Task: estimate the LAK with a full core hole on r2SCAN geometries result for the mean spectrum of 8 random O atoms in amorphous In-Ga-Zn oxide (In:Ga:Zn = 2:1:3) (defect-free, quenched sample 6, 1 eV broadening, energy scale calibrated to ZnO's measured peak) (remark: not checked against measurements; a learned potential made the glass).
Answer: peak cross-section of the O K-edge absorption (1st of 2 peaks) 0.96 Mb and peak cross-section of the O K-edge absorption (2nd of 2 peaks) 0.75 Mb

Q: What does r2SCAN with half a core hole give for an O atom (neighbours Zn at 2.03 Å (which has 5 O), In at 2.09 Å (3 O), In at 2.11 Å (5 O), Zn at 2.14 Å (4 O); 2.93 Å from the defect) at an O vacancy (charge 0; the missing O was bonded to 3 In and 1 Zn; nearest metals In at 1.2 Å, Zn at 2.1 Å, In at 2.3 Å, In at 3.1 Å and In at 3.2 Å) in amorphous In-Zn oxide (In:Zn = 1:2) (1 eV broadening, energy scale calibrated to ZnO's measured peak) (remark: not checked against measurements; a learned potential made the glass; the structure isn't a minimum in HSE06)?
A: The peak cross-section of the O K-edge absorption (1st of 2 peaks) is 1.25 Mb and the peak cross-section of the O K-edge absorption (2nd of 2 peaks) is 0.53 Mb.

Task: estimate the r2SCAN with a full core hole result for an O atom (neighbours Ga at 1.79 Å (which has 4 O), Zn at 1.89 Å (4 O), Zn at 1.98 Å (4 O)) in amorphous gallium-zinc oxide (2:1 Ga:Zn) (defect-free quenched configuration #7, spectral broadening 1 eV, measured ZnO peak used as the energy calibration standard) (remark: not checked against measurements; a learned potential made the glass).
Answer: peak cross-section of the O K-edge absorption (1st of 2 peaks) 0.91 Mb and peak cross-section of the O K-edge absorption (2nd of 2 peaks) 1.05 Mb

Task: estimate the r2SCAN with a full core hole result for an O atom (neighbours Ga at 1.82 Å (which has 4 O), Zn at 1.99 Å (4 O), In at 2.10 Å (5 O); 2.57 Å from the defect) at an O vacancy (charge +2; the missing O was bonded to 2 In and 1 Ga; nearest metals In at 1.4 Å, In at 2.5 Å, Zn at 2.9 Å, Ga at 3.0 Å and Zn at 3.3 Å) in amorphous In-Ga-Zn oxide (In:Ga:Zn = 5:1:3) (1 eV broadening, energy scale calibrated to ZnO's measured peak) (remark: not checked against measurements; a learned potential made the glass; includes a lasting rearrangement of the glass).
Answer: peak cross-section of the O K-edge absorption (1st of 4 peaks) 1.01 Mb, peak cross-section of the O K-edge absorption (2nd of 4 peaks) 0.82 Mb, peak cross-section of the O K-edge absorption (3rd of 4 peaks) 0.55 Mb and peak cross-section of the O K-edge absorption (4th of 4 peaks) 0.48 Mb

Q: What does r2SCAN with half a core hole give for an O atom (neighbours Ga at 1.82 Å (which has 4 O), Zn at 1.98 Å (4 O), In at 2.06 Å (4 O)) in a-InGaZnO (In:Ga:Zn = 1:3:6) (defect-free quenched configuration #7, spectral broadening 1 eV, measured ZnO peak used as the energy calibration standard) (remark: not checked against measurements; a learned potential made the glass)?
A: The peak cross-section of the O K-edge absorption (the only peak) is 1.26 Mb.

Task: estimate the r2SCAN with a full core hole result for an O atom (neighbours Zn at 1.98 Å (which has 4 O), In at 2.15 Å (4 O), In at 2.20 Å (5 O), In at 2.42 Å (6 O)) in a-InGaZnO₄ (low density, 5.24 g/cc) (1 eV broadening applied, energies calibrated with the experimental ZnO peak, for defect-free quenched realization 5 after reorganising to a lower-energy structure) (remark: not checked against measurements; a learned potential made the glass).
Answer: peak cross-section of the O K-edge absorption (1st of 3 peaks) 0.95 Mb, peak cross-section of the O K-edge absorption (2nd of 3 peaks) 1.03 Mb and peak cross-section of the O K-edge absorption (3rd of 3 peaks) 0.42 Mb

Q: What does r2SCAN with a full core hole give for an O atom (neighbours In at 2.04 Å (which has 5 O), In at 2.09 Å (6 O), In at 2.12 Å (5 O)) in amorphous In-Zn oxide (In:Zn = 2:1) (defect-free, quenched sample 3, rearranged to a lower form, 1 eV broadening, energy scale calibrated to ZnO's measured peak) (remark: not checked against measurements; a learned potential made the glass)?
A: The peak cross-section of the O K-edge absorption (1st of 3 peaks) is 1.04 Mb, the peak cross-section of the O K-edge absorption (2nd of 3 peaks) is 0.59 Mb and the peak cross-section of the O K-edge absorption (3rd of 3 peaks) is 0.62 Mb.

Q: What does LAK with a full core hole on r2SCAN geometries give for an O atom (neighbours Ga at 1.84 Å (which has 5 O), Ga at 1.93 Å (5 O), Ga at 2.07 Å (5 O)) in amorphous In-Ga oxide (In:Ga = 1:2) (defect-free, quenched sample 1, 1 eV broadening, energy scale calibrated to ZnO's measured peak) (remark: not checked against measurements; a learned potential made the glass)?
A: The peak cross-section of the O K-edge absorption (1st of 2 peaks) is 0.95 Mb and the peak cross-section of the O K-edge absorption (2nd of 2 peaks) is 1.04 Mb.

Task: estimate the LAK with a full core hole on r2SCAN geometries result for the mean spectrum of 8 random O atoms in amorphous In-Ga oxide (In:Ga = 3:1) (defect-free, quenched sample 7, 1 eV broadening, energy scale calibrated to ZnO's measured peak) (remark: not checked against measurements; a learned potential made the glass).
Answer: peak cross-section of the O K-edge absorption (1st of 2 peaks) 1.05 Mb and peak cross-section of the O K-edge absorption (2nd of 2 peaks) 0.70 Mb

Q: What does r2SCAN with half a core hole give for an O atom (neighbours Ga at 1.81 Å (which has 4 O), Zn at 2.03 Å (4 O), In at 2.12 Å (6 O)) in a-InGaZnO (In:Ga:Zn = 1:4:1) (defect-free quenched configuration #6, spectral broadening 1 eV, measured ZnO peak used as the energy calibration standard) (remark: not checked against measurements; a learned potential made the glass)?
A: The peak cross-section of the O K-edge absorption (1st of 3 peaks) is 1.27 Mb, the peak cross-section of the O K-edge absorption (2nd of 3 peaks) is 0.88 Mb and the peak cross-section of the O K-edge absorption (3rd of 3 peaks) is 0.74 Mb.

Q: What does r2SCAN with a full core hole give for an O atom (neighbours In at 2.14 Å (which has 6 O), In at 2.16 Å (5 O), In at 2.16 Å (6 O), In at 2.32 Å (6 O)) in amorphous indium-zinc oxide (5:1 In:Zn) (defect-free quenched configuration #1, spectral broadening 1 eV, measured ZnO peak used as the energy calibration standard) (remark: not checked against measurements; a learned potential made the glass)?
A: The peak cross-section of the O K-edge absorption (1st of 4 peaks) is 1.05 Mb, the peak cross-section of the O K-edge absorption (2nd of 4 peaks) is 0.69 Mb, the peak cross-section of the O K-edge absorption (3rd of 4 peaks) is 0.76 Mb and the peak cross-section of the O K-edge absorption (4th of 4 peaks) is 0.36 Mb.

Task: estimate the r2SCAN with a full core hole result for an O atom (neighbours Ga at 1.84 Å (which has 4 O), Ga at 2.06 Å (5 O), In at 2.08 Å (4 O)) in a-InGaZnO (In:Ga:Zn = 2:3:1) (defect-free quenched configuration #7, spectral broadening 1 eV, measured ZnO peak used as the energy calibration standard) (remark: not checked against measurements; a learned potential made the glass).
Answer: peak cross-section of the O K-edge absorption (1st of 4 peaks) 0.95 Mb, peak cross-section of the O K-edge absorption (2nd of 4 peaks) 0.93 Mb, peak cross-section of the O K-edge absorption (3rd of 4 peaks) 0.38 Mb and peak cross-section of the O K-edge absorption (4th of 4 peaks) 0.51 Mb

Task: estimate the r2SCAN with a full core hole result for an O atom (neighbours Zn at 1.93 Å (which has 4 O), Zn at 1.97 Å (4 O), Zn at 2.02 Å (4 O), Ga at 2.07 Å (5 O)) in amorphous gallium-zinc oxide (1:2 Ga:Zn) (defect-free quenched configuration #7, spectral broadening 1 eV, measured ZnO peak used as the energy calibration standard) (remark: not checked against measurements; a learned potential made the glass).
Answer: peak cross-section of the O K-edge absorption (1st of 2 peaks) 1.24 Mb and peak cross-section of the O K-edge absorption (2nd of 2 peaks) 0.64 Mb

Q: What does r2SCAN with a full core hole give for an O atom (neighbours In at 2.05 Å (which has 4 O), In at 2.16 Å (5 O), In at 2.31 Å (6 O), In at 2.35 Å (6 O); 2.18 Å from the defect) at an O vacancy (charge +2; the missing O was bonded to 3 In and 1 Ga; nearest metals In at 2.4 Å, In at 2.4 Å, Ga at 2.5 Å, In at 2.6 Å and Ga at 3.1 Å) in amorphous In-Ga oxide (In:Ga = 1:1) (1 eV broadening, energy scale calibrated to ZnO's measured peak) (remark: not checked against measurements; a learned potential made the glass; includes a lasting rearrangement of the glass)?
A: The peak cross-section of the O K-edge absorption (1st of 3 peaks) is 1.26 Mb, the peak cross-section of the O K-edge absorption (2nd of 3 peaks) is 0.61 Mb and the peak cross-section of the O K-edge absorption (3rd of 3 peaks) is 0.51 Mb.

Q: What does r2SCAN with a full core hole give for an O atom (neighbours Ga at 1.82 Å (which has 4 O), Ga at 1.87 Å (4 O), In at 2.27 Å (6 O); 2.66 Å from the defect) at an O vacancy (charge +2; the missing O was bonded to 2 Ga and 1 Zn; nearest metals Ga at 2.5 Å, Zn at 2.7 Å, Ga at 2.7 Å, Ga at 2.9 Å and Ga at 3.1 Å) in a-InGaZnO (In:Ga:Zn = 1:2:1) (broadened by 1 eV, energy scale aligned to the experimental peak of ZnO) (remark: not checked against measurements; a learned potential made the glass)?
A: The peak cross-section of the O K-edge absorption (1st of 2 peaks) is 1.28 Mb and the peak cross-section of the O K-edge absorption (2nd of 2 peaks) is 0.92 Mb.

Q: What does LAK with a full core hole on r2SCAN geometries give for an O atom (neighbours Ga at 1.86 Å (which has 4 O), Zn at 1.92 Å (4 O), In at 2.09 Å (6 O)) in amorphous In-Ga-Zn oxide (In:Ga:Zn = 1:1:4) (defect-free, quenched sample 5, 1 eV broadening, energy scale calibrated to ZnO's measured peak) (remark: not checked against measurements; a learned potential made the glass)?
A: The peak cross-section of the O K-edge absorption (1st of 2 peaks) is 0.93 Mb and the peak cross-section of the O K-edge absorption (2nd of 2 peaks) is 1.16 Mb.